{"formula": "BaTl2S2", "sg": "R-3m", "xc": "r2SCAN+rVV10", "magnetic moment [Bohr magnetons per atom]": 0.00}